Calculations on interstitial B in monoclinic HfO2 [P21/c] (charge 0, spin 1/2, about C1 symmetry, nucleus: Hf with 7 O at 2.10 to 2.21 Å and 1 B at 2.36 Å, 2.36 Å from the atom with the most spin) with DD-PBE0 on HSE06 geometries (remark: this charge is never the stable one) yield a N↑ − N↓ in the atom's Voronoi cell of 0.217 electrons.

With PBEsol on HSE06 geometries, we obtain for the O-vacancy pair (O_i–V_Si) in 4H-silicon carbide (4H polytype, charge +1, spin 1/2, on the hexagonal site of Si, about Cs symmetry, nucleus: Si with 4 C at 1.87 to 1.98 Å, 3.15 Å from the atom with the most spin) (remark: a lower, rearranged state exists) a N↑ − N↓ in the atom's Voronoi cell of 0.003 electrons.

With hybrid DFT (HSE06), we obtain for a substitutional N atom in Si (silicon) (charge 0, spin 1/2, about C3v symmetry, nucleus: Si with 3 Si at 2.32 Å, with the most spin) a N↑ − N↓ in the atom's Voronoi cell of 0.552 electrons, a s-orbital spin population in the atom's PAW sphere of 0.029 electrons, a spin-up minus spin-down p occupation in the atom's PAW sphere of 0.190 electrons and a N_d↑ − N_d↓ in the atom's PAW sphere of -0.002 electrons.

Calculations on the vacancy-Mg pair (V_O–Mg_Si) in α-quartz silica (charge -1, spin 1/2, about C1 symmetry, nucleus: Si with 3 O at 1.61 to 1.62 Å, with the most spin) with hybrid DFT (HSE06) yield a N↑ − N↓ in the atom's Voronoi cell of 0.651 electrons, a s-orbital spin population in the atom's PAW sphere of 0.109 electrons, a spin-up minus spin-down p occupation in the atom's PAW sphere of 0.152 electrons and a N_d↑ − N_d↓ in the atom's PAW sphere of 0.023 electrons.

With PBEsol on HSE06 geometries, we obtain for Si on N's site next to a vacancy of N in β-Si3N4 [P63/m] (charge -1, spin 1/2, on the N site with 3 Si at a mean 1.74 Å and the N site with 3 Si at a mean 1.74 Å, about C1 symmetry, nucleus: Si with 3 N at 1.75 to 1.77 Å, with the most spin) (remark: this charge is never the stable one) a N↑ − N↓ in the atom's Voronoi cell of 0.342 electrons.